Simulation summary

We ran r2SCAN meta-GGA on an O atom (bonded to 2 In and 1 Ga; to 2 In and 2 Ga without the defect; 2.13 Å from the defect) at an O vacancy holding one H (charge +1; as H on metal; the missing O was bonded to 1 In, 1 Ga and 2 Zn; nearest metals Zn at 1.9 Å, Zn at 2.0 Å, Ga at 2.1 Å, In at 2.4 Å and In at 3.3 Å) in amorphous phase of In-Ga-Zn-O with 2:3:1 cation stoichiometry (remark: not checked against measurements; a learned potential made the glass; without the cell's charged background, about 0.2 eV higher per unit of positive charge; with the core hole its sign may differ) and found that its O 1s binding energy shift in the initial-state approximation, relative to the O mean in the pristine film is 0.07 eV and its initial-state contribution to the O 1s binding energy shift, referenced to the same atom with no defect present is -0.23 eV.

We ran r2SCAN meta-GGA on an O atom (bonded to 3 Ga; 2.84 Å from the defect) at an O vacancy (charge 0; the missing O was bonded to 1 In and 2 Ga; nearest metals In at 1.3 Å, Ga at 1.6 Å, In at 3.5 Å, Ga at 3.5 Å and Ga at 3.5 Å) in amorphous In-Ga oxide (In:Ga = 1:1) (remark: not checked against measurements; a learned potential made the glass; includes a lasting rearrangement of the glass; with the core hole its sign may differ) and found that its O 1s binding energy shift in the initial-state approximation, relative to the O mean in the pristine film is 0.80 eV and its initial-state contribution to the O 1s binding energy shift, referenced to the same atom with no defect present is -0.18 eV.

When an O atom (neighbours Zn at 1.89 Å (which has 4 O), Zn at 1.92 Å (4 O), Zn at 2.04 Å (3 O), Zn at 2.10 Å (4 O); 2.46 Å from the defect) at an O vacancy holding one H (charge -1; as H on metal; the missing O was bonded to 4 Zn; nearest metals Zn at 1.6 Å, Zn at 1.6 Å, Zn at 1.8 Å, Zn at 2.1 Å and Zn at 3.3 Å) in amorphous oxide of In and Zn in the atomic ratio 1:2 is calculated with r2SCAN meta-GGA (remark: not checked against measurements; a learned potential made the glass; it may ionize in a larger cell; metals trap two of the electrons, and in HSE06 such forms are almost never as stable as charge +1; without the cell's charged background, about 0.2 eV higher per unit of positive charge; with the core hole its sign may differ), the O 1s binding energy shift in the initial-state approximation, relative to the O mean in the pristine film is -0.15 eV and the initial-state contribution to the O 1s binding energy shift, referenced to the same atom with no defect present is -0.74 eV.

We ran r2SCAN meta-GGA on an O atom (bonded to 4 Zn; 3.63 Å from the defect) at an O vacancy (charge +2; the missing O was bonded to 1 Ga and 3 Zn; nearest metals Zn at 2.5 Å, Zn at 2.7 Å, Zn at 2.8 Å, Zn at 2.9 Å and Ga at 3.0 Å) in amorphous oxide of Ga and Zn in the atomic ratio 1:2 (remark: not checked against measurements; a learned potential made the glass; includes a lasting rearrangement of the glass; without the cell's charged background, about 0.2 eV higher per unit of positive charge; with the core hole its sign may differ) and found that its O 1s binding energy shift in the initial-state approximation, relative to the O mean in the pristine film is -0.47 eV and its initial-state contribution to the O 1s binding energy shift, referenced to the same atom with no defect present is -0.48 eV.

We ran r2SCAN meta-GGA on an O atom (bonded to 2 Ga and 1 Zn; to 2 Ga and 2 Zn without the defect; 3.10 Å from the defect) at an O vacancy (charge +2; the missing O was bonded to 2 Ga and 1 Zn; nearest metals Ga at 2.0 Å, Ga at 2.1 Å, Zn at 2.5 Å, Ga at 3.6 Å and Zn at 3.7 Å) in amorphous oxide of Ga and Zn in the atomic ratio 5:1 (remark: not checked against measurements; a learned potential made the glass; without the cell's charged background, about 0.2 eV higher per unit of positive charge; with the core hole its sign may differ) and found that its O 1s binding energy shift in the initial-state approximation, relative to the O mean in the pristine film is -0.27 eV and its initial-state contribution to the O 1s binding energy shift, referenced to the same atom with no defect present is 0.33 eV.

When an O atom (bonded to 1 Ga and 2 Zn; 3.94 Å from the defect) at an O vacancy holding one H (charge +1; as H on metal; the missing O was bonded to 2 Ga and 1 Zn; nearest metals Ga at 1.9 Å, Ga at 1.9 Å, Zn at 2.3 Å, Zn at 3.6 Å and Zn at 3.7 Å) in amorphous phase of In-Ga-Zn-O with 1:4:1 cation stoichiometry is calculated with r2SCAN meta-GGA (remark: not checked against measurements; a learned potential made the glass; without the cell's charged background, about 0.2 eV higher per unit of positive charge; with the core hole its sign may differ), the O 1s binding energy shift in the initial-state approximation, relative to the O mean in the pristine film is -0.57 eV and the initial-state contribution to the O 1s binding energy shift, referenced to the same atom with no defect present is 0.09 eV.

When an O atom (bonded to 3 In and 1 Ga; 2.95 Å from the defect) at an O vacancy (charge +2; the missing O was bonded to 2 In and 2 Ga; nearest metals Ga at 2.3 Å, In at 2.3 Å, Ga at 2.4 Å, In at 2.6 Å and Ga at 3.4 Å) in amorphous oxide of In and Ga in the atomic ratio 3:1 is calculated with r2SCAN meta-GGA (remark: not checked against measurements; a learned potential made the glass; includes a lasting rearrangement of the glass; without the cell's charged background, about 0.2 eV higher per unit of positive charge; with the core hole its sign may differ), the O 1s binding energy shift in the initial-state approximation, relative to the O mean in the pristine film is 0.52 eV and the initial-state contribution to the O 1s binding energy shift, referenced to the same atom with no defect present is 0.16 eV.

We ran r2SCAN meta-GGA on an O atom (bonded to 2 In and 1 Ga; 3.66 Å from the defect) at interstitial H (charge -1; as a hydroxyl; nearest metals Ga at 2.3 Å, Ga at 2.6 Å, In at 2.7 Å, Ga at 2.8 Å and Ga at 3.1 Å) in amorphous oxide of In and Ga in the atomic ratio 1:5 (remark: not checked against measurements; a learned potential made the glass; metals trap two of the electrons, and in HSE06 such forms are almost never as stable as charge +1; without the cell's charged background, about 0.2 eV higher per unit of positive charge; with the core hole its sign may differ) and found that its O 1s binding energy shift in the initial-state approximation, relative to the O mean in the pristine film is -0.51 eV and its initial-state contribution to the O 1s binding energy shift, referenced to the same atom with no defect present is 0.14 eV.

We ran r2SCAN meta-GGA on an O atom (bonded to 4 Zn; 3.03 Å from the defect) at an O vacancy with one H 2.2 Å away (charge -1; as H on metal; the missing O was bonded to 4 Zn; the metals nearest to the vacant site are Zn at 1.6 Å, Zn at 1.6 Å, Zn at 1.9 Å, Zn at 2.3 Å and Zn at 3.4 Å) in amorphous oxide of In and Zn in the atomic ratio 1:5 (remark: not checked against measurements; a learned potential made the glass; it may ionize in a larger cell; metals trap two of the electrons, and in HSE06 such forms are almost never as stable as charge +1; without the cell's charged background, about 0.2 eV higher per unit of positive charge; with the core hole its sign may differ) and found that its O 1s binding energy shift in the initial-state approximation, relative to the O mean in the pristine film is -0.82 eV and its initial-state contribution to the O 1s binding energy shift, referenced to the same atom with no defect present is -0.19 eV.

When an O atom (bonded to 1 In and 3 Zn; to 1 In and 2 Zn without the defect; 3.14 Å from the defect) at an O vacancy (charge 0; the missing O was bonded to 2 In and 2 Zn; nearest metals Zn at 1.4 Å, In at 1.8 Å, Zn at 2.3 Å, In at 3.1 Å and Zn at 3.2 Å) in amorphous phase of In-Ga-Zn-O with 1:3:2 cation stoichiometry is calculated with r2SCAN meta-GGA (remark: not checked against measurements; a learned potential made the glass; with the core hole its sign may differ), the O 1s binding energy shift in the initial-state approximation, relative to the O mean in the pristine film is 0.47 eV and the initial-state contribution to the O 1s binding energy shift, referenced to the same atom with no defect present is 0.39 eV.

When an O atom (bonded to 1 In, 1 Ga and 1 Zn; 3.33 Å from the defect) at an O vacancy (charge 0; the missing O was bonded to 1 In and 2 Ga; nearest metals Ga at 1.5 Å, Ga at 1.8 Å, In at 2.9 Å, In at 2.9 Å and Zn at 3.2 Å) in amorphous phase of In-Ga-Zn-O with 1:2:1 cation stoichiometry is calculated with r2SCAN meta-GGA (remark: not checked against measurements; a learned potential made the glass; with the core hole its sign may differ), the O 1s binding energy shift in the initial-state approximation, relative to the O mean in the pristine film is -0.19 eV and the initial-state contribution to the O 1s binding energy shift, referenced to the same atom with no defect present is -0.28 eV.

When an O atom (bonded to 4 In; 2.71 Å from the defect) at an O vacancy holding two H (charge 0; as two H on metals; the missing O was bonded to 3 In; nearest metals In at 1.8 Å, In at 2.3 Å, In at 2.4 Å, In at 3.1 Å and In at 3.3 Å) in amorphous oxide of In and Zn in the atomic ratio 5:1 is calculated with r2SCAN meta-GGA (remark: not checked against measurements; a learned potential made the glass; with the core hole its sign may differ), the O 1s binding energy shift in the initial-state approximation, relative to the O mean in the pristine film is -0.04 eV and the initial-state contribution to the O 1s binding energy shift, referenced to the same atom with no defect present is -0.04 eV.

We ran r2SCAN meta-GGA on an O atom (bonded to 1 Ga and 3 Zn; 2.90 Å from the defect) at an O vacancy (charge +2; the missing O was bonded to 2 Ga and 1 Zn; nearest metals Ga at 2.1 Å, Zn at 2.6 Å, Zn at 3.0 Å, Ga at 3.3 Å and Zn at 3.4 Å) in amorphous oxide of Ga and Zn in the atomic ratio 1:5 (remark: not checked against measurements; a learned potential made the glass; without the cell's charged background, about 0.2 eV higher per unit of positive charge; with the core hole its sign may differ) and found that its O 1s binding energy shift in the initial-state approximation, relative to the O mean in the pristine film is 0.53 eV and its initial-state contribution to the O 1s binding energy shift, referenced to the same atom with no defect present is -0.03 eV.

We ran r2SCAN meta-GGA on an O atom (bonded to 2 In and 1 Ga; 3.41 Å from the defect) at an O vacancy holding one H (charge -1; as H on metal; the missing O was bonded to 1 In, 2 Ga and 1 Zn; nearest metals Ga at 1.8 Å, Ga at 2.2 Å, In at 2.5 Å, Ga at 3.0 Å and Zn at 3.2 Å) in amorphous phase of In-Ga-Zn-O with 3:2:1 cation stoichiometry (remark: not checked against measurements; a learned potential made the glass; it may ionize in a larger cell; metals trap two of the electrons, and in HSE06 such forms are almost never as stable as charge +1; includes a lasting rearrangement of the glass; without the cell's charged background, about 0.2 eV higher per unit of positive charge; with the core hole its sign may differ) and found that its O 1s binding energy shift in the initial-state approximation, relative to the O mean in the pristine film is 0.08 eV and its initial-state contribution to the O 1s binding energy shift, referenced to the same atom with no defect present is 0.20 eV.

When an O atom (bonded to 1 In and 2 Ga; 2.90 Å from the defect) at interstitial H (charge -1; as H on metal; nearest metals Ga at 1.5 Å, Ga at 2.8 Å, Ga at 3.0 Å, Ga at 3.3 Å and In at 3.4 Å) in amorphous oxide of In and Ga in the atomic ratio 1:2 is calculated with r2SCAN meta-GGA (remark: not checked against measurements; a learned potential made the glass; usually not the lowest form at this charge; without the cell's charged background, about 0.2 eV higher per unit of positive charge; with the core hole its sign may differ), the O 1s binding energy shift in the initial-state approximation, relative to the O mean in the pristine film is -0.24 eV and the initial-state contribution to the O 1s binding energy shift, referenced to the same atom with no defect present is -0.20 eV.

When an O atom (bonded to 1 In and 3 Zn; 3.33 Å from the defect) at interstitial H (charge -1; as a hydroxyl; nearest metals Zn at 2.5 Å, Zn at 2.6 Å, Ga at 2.6 Å, Zn at 2.7 Å and Zn at 3.0 Å) in amorphous In-Ga-Zn oxide (In:Ga:Zn = 5:1:6) is calculated with r2SCAN meta-GGA (remark: not checked against measurements; a learned potential made the glass; it may ionize in a larger cell; metals trap two of the electrons, and in HSE06 such forms are almost never as stable as charge +1; includes a lasting rearrangement of the glass; without the cell's charged background, about 0.2 eV higher per unit of positive charge; with the core hole its sign may differ), the O 1s binding energy shift in the initial-state approximation, relative to the O mean in the pristine film is 0.21 eV and the initial-state contribution to the O 1s binding energy shift, referenced to the same atom with no defect present is -0.33 eV.

We ran r2SCAN meta-GGA on an O atom (bonded to 2 In and 2 Zn; 3.89 Å from the defect) at an O vacancy (charge +2; the missing O was bonded to 2 Ga and 2 Zn; nearest metals Ga at 1.7 Å, Zn at 2.1 Å, Ga at 2.5 Å, Zn at 2.7 Å and Ga at 3.1 Å) in amorphous InGaZnO4 of low density (4.75 g/cm³) (remark: not checked against measurements; a learned potential made the glass; includes a lasting rearrangement of the glass; without the cell's charged background, about 0.2 eV higher per unit of positive charge; with the core hole its sign may differ) and found that its O 1s binding energy shift in the initial-state approximation, relative to the O mean in the pristine film is 0.19 eV and its initial-state contribution to the O 1s binding energy shift, referenced to the same atom with no defect present is -0.06 eV.

When an O atom (bonded to 4 Zn; 3.79 Å from the defect) at an O vacancy holding one H (charge +1; as H on metal; the missing O was bonded to 4 Zn; nearest metals Zn at 1.9 Å, Zn at 2.0 Å, Zn at 2.0 Å, Zn at 3.0 Å and Zn at 3.5 Å) in amorphous oxide of In and Zn in the atomic ratio 1:3 is calculated with r2SCAN meta-GGA (remark: not checked against measurements; a learned potential made the glass; without the cell's charged background, about 0.2 eV higher per unit of positive charge; with the core hole its sign may differ), the O 1s binding energy shift in the initial-state approximation, relative to the O mean in the pristine film is 0.40 eV and the initial-state contribution to the O 1s binding energy shift, referenced to the same atom with no defect present is 0.17 eV.

When an O atom (bonded to 2 Ga and 1 Zn; 2.78 Å from the defect) at an O vacancy (charge 0; the missing O was bonded to 2 Ga and 1 Zn; nearest metals Ga at 1.2 Å, Ga at 1.7 Å, Zn at 2.7 Å, Ga at 3.1 Å and Zn at 3.3 Å) in amorphous oxide of Ga and Zn in the atomic ratio 1:1 is calculated with r2SCAN meta-GGA (remark: not checked against measurements; a learned potential made the glass; with the core hole its sign may differ), the O 1s binding energy shift in the initial-state approximation, relative to the O mean in the pristine film is -0.20 eV and the initial-state contribution to the O 1s binding energy shift, referenced to the same atom with no defect present is 0.04 eV.

We ran r2SCAN meta-GGA on an O atom (bonded to 2 In and 1 Ga; 1.54 Å from the defect) at interstitial H (charge +1; as a hydroxyl; nearest metals In at 2.5 Å, In at 2.6 Å, In at 2.8 Å, Ga at 2.8 Å and In at 3.1 Å) in amorphous In-Ga oxide (In:Ga = 2:1) (remark: not checked against measurements; a learned potential made the glass; without the cell's charged background, about 0.2 eV higher per unit of positive charge; with the core hole its sign may differ) and found that its O 1s binding energy shift in the initial-state approximation, relative to the O mean in the pristine film is -0.05 eV and its initial-state contribution to the O 1s binding energy shift, referenced to the same atom with no defect present is 0.42 eV.

When an O atom (bonded to 1 Ga and 2 Zn; 3.19 Å from the defect) at an O vacancy (charge 0; the missing O was bonded to 2 In and 2 Zn; nearest metals In at 1.6 Å, Zn at 1.8 Å, In at 2.3 Å, Zn at 2.5 Å and Zn at 3.4 Å) in amorphous phase of In-Ga-Zn-O with 2:1:3 cation stoichiometry is calculated with r2SCAN meta-GGA (remark: not checked against measurements; a learned potential made the glass; with the core hole its sign may differ), the O 1s binding energy shift in the initial-state approximation, relative to the O mean in the pristine film is -0.05 eV and the initial-state contribution to the O 1s binding energy shift, referenced to the same atom with no defect present is -0.44 eV.

When an O atom (bonded to 2 Ga and 1 Zn; 2.71 Å from the defect) at interstitial H (charge -1; as H on metal; nearest metals Zn at 1.6 Å, Ga at 1.9 Å, Ga at 2.9 Å, Ga at 2.9 Å and Ga at 3.0 Å) in amorphous Ga-Zn oxide (Ga:Zn = 2:1) is calculated with r2SCAN meta-GGA (remark: not checked against measurements; a learned potential made the glass; usually not the lowest form at this charge; without the cell's charged background, about 0.2 eV higher per unit of positive charge; with the core hole its sign may differ), the O 1s binding energy shift in the initial-state approximation, relative to the O mean in the pristine film is 0.01 eV and the initial-state contribution to the O 1s binding energy shift, referenced to the same atom with no defect present is -0.32 eV.

When an O atom (bonded to 4 Zn; 3.41 Å from the defect) at an O vacancy (charge 0; the missing O was bonded to 1 Ga and 2 Zn; nearest metals Zn at 1.3 Å, Ga at 1.6 Å, Ga at 2.8 Å, Zn at 2.9 Å and Zn at 3.4 Å) in amorphous phase of In-Ga-Zn-O with 1:3:6 cation stoichiometry is calculated with r2SCAN meta-GGA (remark: not checked against measurements; a learned potential made the glass; with the core hole its sign may differ), the O 1s binding energy shift in the initial-state approximation, relative to the O mean in the pristine film is 0.07 eV and the initial-state contribution to the O 1s binding energy shift, referenced to the same atom with no defect present is 0.01 eV.

We ran r2SCAN meta-GGA on an O atom (bonded to 1 In and 3 Zn; 3.14 Å from the defect) at interstitial H (charge -1; as H on metal; nearest metals Zn at 1.7 Å, In at 1.9 Å, Zn at 2.5 Å, Ga at 2.9 Å and In at 3.2 Å) in amorphous phase of In-Ga-Zn-O with 5:1:3 cation stoichiometry (remark: not checked against measurements; a learned potential made the glass; usually not the lowest form at this charge; without the cell's charged background, about 0.2 eV higher per unit of positive charge; with the core hole its sign may differ) and found that its O 1s binding energy shift in the initial-state approximation, relative to the O mean in the pristine film is -0.11 eV and its initial-state contribution to the O 1s binding energy shift, referenced to the same atom with no defect present is -0.08 eV.